We ran an optimally tuned hybrid (PBE-based, with a spin-orbit correction) on hexagonal HfK<sub>2</sub>O<sub>3</sub> in P6<sub>3</sub>/mcm and found that its min. direct gap minus E<sub>g</sub> (optimally tuned hybrid DFT) is 0.00 eV.

When 15R-SiC is calculated with an optimally tuned hybrid (PBE-based), the min. direct gap minus E<sub>g</sub> (optimally tuned hybrid DFT) is 1.29 eV, the tuned fraction of short-range exact exchange is 25.3 % and the Wannier spread Ω of the orbital used for tuning is 2.06 Å².